fluorinated α-Al2O3(0001), with 10.2 F per nm², reaction Al* + F* + CH4(g) → Al(CH3)* + HF(g) at a top Al atom (originally bonded to 3 F and 3 O), in a rebuilt form of the surface, 1.37 nm² cell by RPBE//r²SCAN+rVV10 (remark: not checked against measurements; a state may be metastable; the surface has many rebuilt forms, and lower ones may exist) => ligand-uptake reaction energy 1.71 eV
α-AlF3 (01-12) surface with one additional AlF3 unit on it, reaction Al(CH3CN)* + CH3CN(g) → Al(CH3CN)2* at the added Al atom (originally bonded to 5 F), 1.92 nm² cell by RPBE//r²SCAN+rVV10 (remark: not checked against measurements; a state may be metastable) => ligand-uptake reaction energy -0.99 eV
HfF4(-111), reaction Hf(hfac)* + F* + Hhfac(g) → Hf(hfac)2* + HF(g) at a top Hf atom (originally bonded to 6 F), 1.78 nm² cell by r²SCAN+rVV10 (remark: not checked against measurements) => ligand-uptake reaction energy -0.40 eV
amorphous-phase ZrF4, reaction ZrI2* + F* + SiI4(g) → ZrI3* + SiFI3(g) at a top Zr atom (originally bonded to 6 F), 1.39 nm² cell by rev-vdW-DF2//r²SCAN+rVV10 (remark: not checked against measurements; one site of one small amorphous model) => ligand-uptake reaction energy 0.55 eV
surface-fluorinated monoclinic HfO2(-111) (F coverage: 18.3 atoms/nm²), reaction Hf* + NH3(g) → Hf(NH3)* at a top Hf atom (originally bonded to 6 F; already out on the surface, 6.3 Å from its lattice site), in a rebuilt form of the surface, 1.31 nm² cell by HSE06-D3(BJ)//r²SCAN+rVV10 (remark: not checked against measurements; the surface has many rebuilt forms, and lower ones may exist; the surface is metastable, as it has a lower form) => ligand-uptake reaction energy -1.42 eV
SrF2(111), reaction Sr(OCH3)* + F* + CH3OH(g) → Sr(OCH3)2* + HF(g) at a top Sr atom (originally bonded to 7 F), 1.29 nm² cell by RPBE//r²SCAN+rVV10 (remark: not checked against measurements) => ligand-uptake reaction energy 1.08 eV
CuCl2(001), reaction Cu(tfac)* + Cl* + Htfac(g) → Cu(tfac)2* + HCl(g) (tfac = trifluoroacetylacetonate) at a top Cu atom (originally bonded to 4 Cl), 1.67 nm² cell by r²SCAN+rVV10 (remark: not checked against measurements; a lower magnetic state may exist; a state is an ion pair, not a neutral adsorbed molecule; its electronic state is in doubt) => ligand-uptake reaction energy 0.50 eV
InF3(01-12), reaction In* + F* + H2O(g) → In(OH)* + HF(g) at a top In atom (originally bonded to 6 F), 1.17 nm² cell by HSE06-D3(BJ)//r²SCAN+rVV10 (remark: not checked against measurements) => ligand-uptake reaction energy 0.06 eV
GaN(0001) with 0.75 ML Cl (relative to top-layer Ga), reaction Ga(Me2amd)* + Cl* + H(Me2amd)(g) → Ga(Me2amd)2* + HCl(g) (Me2amd = N,N'-dimethylacetamidinate) at a top Ga atom (originally bonded to 3 N and 2 Cl), 1.05 nm² cell by rev-vdW-DF2//r²SCAN+rVV10 (remark: not checked against measurements; a state may be metastable; the polar slab has an unscreened field) => ligand-uptake reaction energy 2.72 eV
MnCl2(10-14), reaction Mn(OH)* + Cl* + H2O(g) → Mn(OH)2* + HCl(g) at a top Mn atom (originally bonded to 5 Cl), 1.58 nm² cell by HSE06-D3(BJ)//r²SCAN+rVV10 (remark: not checked against measurements) => ligand-uptake reaction energy 0.61 eV
CuCl(110), reaction Cu* + Cl* + CH3OH(g) → Cu(OCH3)* + HCl(g) at a top Cu atom (originally bonded to 3 Cl), 1.60 nm² cell by RPBE//r²SCAN+rVV10 (remark: not checked against measurements; the whole slab distorted, so it may not be the real surface) => ligand-uptake reaction energy 1.01 eV
MgCl2(10-14), reaction Mg(tfac)* + Cl* + Htfac(g) → Mg(tfac)2* + HCl(g) (tfac = trifluoroacetylacetonate) at a top Mg atom (originally bonded to 5 Cl), 1.56 nm² cell by RPBE//r²SCAN+rVV10 (remark: not checked against measurements) => ligand-uptake reaction energy 0.73 eV